DFT results

Q: What does LAK on r2SCAN geometries give for a Zn atom (bonded to 4 O; 3.67 Å from the defect) at an O vacancy holding one H (charge -1; as H on metal; the missing O was bonded to 1 In, 1 Ga and 2 Zn; nearest metals Zn at 1.9 Å, Ga at 1.9 Å, In at 2.3 Å, Zn at 2.4 Å and Ga at 3.5 Å) in amorphous InGaZnO4 of low density (5.53 g/cm³) (remark: such values missed their lab check; a learned potential made the glass; it may ionize in a larger cell; metals trap two of the electrons, and in HSE06 such forms are almost never as stable as charge +1)?
A: The C_Q(⁶⁷Zn) is 19.9 MHz.

Task: estimate the r2SCAN meta-GGA result for a Zn atom (bonded to 4 O at 1.93 to 2.03 Å) in amorphous In-Ga-Zn oxide (In:Ga:Zn = 1:3:2) (defect-free, quenched sample 5) (remark: such values missed their lab check; a learned potential made the glass).
Answer: C_Q(⁶⁷Zn) 18.3 MHz and asymmetry parameter η of the electric field gradient tensor 0.86

Task: estimate the HSE06 on r2SCAN geometries result for a Zn atom (bonded to 4 O; to 5 O without the defect; 2.55 Å from the defect) at an O vacancy (charge +2; the missing O was bonded to 2 Ga and 2 Zn; nearest metals Zn at 2.4 Å, Ga at 2.4 Å, Zn at 2.5 Å, Ga at 3.0 Å and Zn at 3.1 Å) in a-In–Ga–Zn–O with cation ratio In:Ga:Zn = 1:3:6 (remark: such values missed their lab check; a learned potential made the glass).
Answer: C_Q(⁶⁷Zn) 43.3 MHz

Task: estimate the r2SCAN meta-GGA result for a Zn atom (bonded to 4 O; 3.37 Å from the defect) at interstitial H (charge -1; as H on metal; nearest metals Zn at 1.8 Å, In at 1.9 Å, Zn at 2.4 Å, In at 3.3 Å and Zn at 3.4 Å) in a-In–Ga–Zn–O with cation ratio In:Ga:Zn = 2:1:2 (remark: such values missed their lab check; a learned potential made the glass; usually not the lowest form at this charge).
Answer: C_Q(⁶⁷Zn) 16.7 MHz and asymmetry parameter η of the electric field gradient tensor 0.56

Task: estimate the HSE06 on r2SCAN geometries result for a Zn atom (bonded to 4 O; 3.74 Å from the defect) at an O vacancy holding two H (charge 0; as two H on metals; the missing O was bonded to 3 In and 1 Ga; nearest metals Ga at 1.9 Å, In at 2.3 Å, In at 2.3 Å, In at 2.4 Å and In at 3.5 Å) in a-In–Ga–Zn–O with cation ratio In:Ga:Zn = 5:1:3 (remark: such values missed their lab check; a learned potential made the glass; the sign means little, as η is near 1).
Answer: C_Q(⁶⁷Zn) 16.0 MHz

Task: estimate the HSE06 on r2SCAN geometries result for a Zn atom (bonded to 5 O; to 4 O without the defect; 3.25 Å from the defect) at an O vacancy holding two H (charge +2; as one H on metal and a hydroxyl; the missing O was bonded to 1 In, 1 Ga and 2 Zn; nearest metals In at 1.8 Å, Zn at 2.0 Å, Zn at 2.2 Å, Ga at 2.4 Å and Zn at 3.6 Å) in a-In–Ga–Zn–O with cation ratio In:Ga:Zn = 2:1:1 (remark: such values missed their lab check; a learned potential made the glass; the sign means little, as η is near 1).
Answer: C_Q(⁶⁷Zn) -27.9 MHz

Q: What does LAK on r2SCAN geometries give for a Zn atom (bonded to 4 O at 1.94 to 2.05 Å) in In-Zn-O in the amorphous phase (In:Zn at. ratio 1:1) (defect-free, melt-quenched sample 2) (remark: such values missed their lab check; a learned potential made the glass; the sign means little, as η is near 1)?
A: The C_Q(⁶⁷Zn) is -16.1 MHz.

Q: What does LAK on r2SCAN geometries give for a Zn atom (bonded to 4 O; 2.50 Å from the defect) at interstitial H (charge -1; as a hydroxyl; nearest metals In at 2.2 Å, Zn at 2.4 Å, Zn at 2.5 Å, In at 2.5 Å and In at 2.9 Å) in a-In–Ga–Zn–O with cation ratio In:Ga:Zn = 5:1:6 (remark: such values missed their lab check; a learned potential made the glass; metals trap two of the electrons, and in HSE06 such forms are almost never as stable as charge +1; includes a lasting rearrangement of the glass)?
A: The C_Q(⁶⁷Zn) is 19.0 MHz.

Task: estimate the LAK on r2SCAN geometries result for a Zn atom (bonded to 5 O at 2.01 to 2.20 Å) in In-Zn-O in the amorphous phase (In:Zn at. ratio 1:3) (defect-free, melt-quenched sample 3) (remark: such values missed their lab check; a learned potential made the glass).
Answer: C_Q(⁶⁷Zn) 12.7 MHz

Task: estimate the HSE06 on r2SCAN geometries result for a Zn atom (bonded to 4 O; 3.09 Å from the defect) at an O vacancy (charge +2; the missing O was bonded to 2 In and 1 Zn; nearest metals Zn at 2.0 Å, In at 2.4 Å, In at 2.6 Å, In at 3.1 Å and Zn at 3.1 Å) in a-In–Ga–Zn–O with cation ratio In:Ga:Zn = 4:2:3 (remark: such values missed their lab check; a learned potential made the glass).
Answer: C_Q(⁶⁷Zn) 31.7 MHz

Q: What does r2SCAN meta-GGA give for a Zn atom (bonded to 4 O; 3.18 Å from the defect) at an O vacancy (charge +2; the missing O was bonded to 2 In and 2 Zn; nearest metals In at 2.0 Å, Zn at 2.4 Å, In at 2.5 Å, Zn at 3.2 Å and Zn at 3.3 Å) in a-In–Ga–Zn–O with cation ratio In:Ga:Zn = 1:1:2 (remark: such values missed their lab check; a learned potential made the glass; includes a lasting rearrangement of the glass)?
A: The C_Q(⁶⁷Zn) is -10.4 MHz and the asymmetry parameter η of the electric field gradient tensor is 0.89.

Q: What does HSE06 on r2SCAN geometries give for a Zn atom (bonded to 4 O; 3.31 Å from the defect) at interstitial H (charge -1; as H on metal; nearest metals In at 1.8 Å, In at 2.5 Å, In at 2.9 Å, Zn at 3.3 Å and Zn at 3.5 Å) in a-In–Ga–Zn–O with cation ratio In:Ga:Zn = 4:1:1 (remark: such values missed their lab check; a learned potential made the glass; usually not the lowest form at this charge; includes a lasting rearrangement of the glass)?
A: The C_Q(⁶⁷Zn) is 33.0 MHz.

Q: What does LAK on r2SCAN geometries give for a Zn atom (bonded to 5 O; 3.59 Å from the defect) at interstitial H (charge -1; as H on metal; nearest metals In at 1.8 Å, In at 2.1 Å, In at 2.9 Å, In at 2.9 Å and In at 3.2 Å) in a-In–Ga–Zn–O with cation ratio In:Ga:Zn = 10:1:1 (remark: such values missed their lab check; a learned potential made the glass; usually not the lowest form at this charge)?
A: The C_Q(⁶⁷Zn) is 22.2 MHz.

Task: estimate the HSE06 on r2SCAN geometries result for a Zn atom (bonded to 5 O; to 4 O without the defect; 3.13 Å from the defect) at interstitial H (charge -1; as H on metal; nearest metals Zn at 1.7 Å, Ga at 1.7 Å, Zn at 3.1 Å, Ga at 3.2 Å and Zn at 3.2 Å) in amorphous Ga-Zn oxide (Ga:Zn = 5:1) (remark: such values missed their lab check; a learned potential made the glass; usually not the lowest form at this charge; includes a lasting rearrangement of the glass).
Answer: C_Q(⁶⁷Zn) 24.0 MHz

Q: What does HSE06 on r2SCAN geometries give for a Zn atom (bonded to 4 O at 1.89 to 2.02 Å) in a-In–Ga–Zn–O with cation ratio In:Ga:Zn = 2:2:1 (defect-free, melt-quenched sample 4) (remark: such values missed their lab check; a learned potential made the glass)?
A: The C_Q(⁶⁷Zn) is -25.6 MHz.

Task: estimate the HSE06 on r2SCAN geometries result for a Zn atom (bonded to 4 O; 2.51 Å from the defect) at an O vacancy holding two H (charge +2; as one H on metal and a hydroxyl; the missing O was bonded to 4 Zn; nearest metals Zn at 2.1 Å, Zn at 2.2 Å, Zn at 2.3 Å, Zn at 2.8 Å and Zn at 3.7 Å) in Ga-Zn-O in the amorphous phase (Ga:Zn at. ratio 1:5) (remark: such values missed their lab check; a learned potential made the glass).
Answer: C_Q(⁶⁷Zn) -36.1 MHz

Task: estimate the HSE06 on r2SCAN geometries result for a Zn atom (bonded to 4 O; 3.56 Å from the defect) at an O vacancy holding one H (charge -1; as H on metal; the missing O was bonded to 4 Zn; nearest metals Zn at 1.1 Å, Zn at 1.6 Å, Zn at 2.2 Å, Zn at 3.2 Å and Zn at 3.3 Å) in a-In–Ga–Zn–O with cation ratio In:Ga:Zn = 1:1:4 (remark: such values missed their lab check; a learned potential made the glass; metals trap two of the electrons, and in HSE06 such forms are almost never as stable as charge +1; includes a lasting rearrangement of the glass; the sign means little, as η is near 1).
Answer: C_Q(⁶⁷Zn) -13.8 MHz

Task: estimate the HSE06 on r2SCAN geometries result for a Zn atom (bonded to 4 O at 1.89 to 2.02 Å) in a-In–Ga–Zn–O with cation ratio In:Ga:Zn = 3:1:2 (defect-free, melt-quenched sample 1) (remark: such values missed their lab check; a learned potential made the glass).
Answer: C_Q(⁶⁷Zn) 18.4 MHz

Task: estimate the r2SCAN meta-GGA result for a Zn atom (bonded to 4 O; 2.90 Å from the defect) at interstitial H (charge +1; as a hydroxyl; nearest metals Zn at 2.5 Å, Zn at 2.5 Å, Zn at 2.5 Å, Zn at 2.6 Å and Zn at 2.7 Å) in In-Zn-O in the amorphous phase (In:Zn at. ratio 1:5) (remark: such values missed their lab check; a learned potential made the glass; the sign means little, as η is near 1).
Answer: C_Q(⁶⁷Zn) -17.7 MHz and asymmetry parameter η of the electric field gradient tensor 0.98

Q: What does r2SCAN meta-GGA give for a Zn atom (bonded to 5 O; 2.32 Å from the defect) at interstitial H (charge +1; as a hydroxyl; nearest metals Zn at 2.3 Å, Zn at 2.4 Å, Ga at 2.5 Å, Zn at 2.5 Å and Zn at 2.6 Å) in Ga-Zn-O in the amorphous phase (Ga:Zn at. ratio 1:2) (remark: such values missed their lab check; a learned potential made the glass)?
A: The C_Q(⁶⁷Zn) is -15.0 MHz and the asymmetry parameter η of the electric field gradient tensor is 0.80.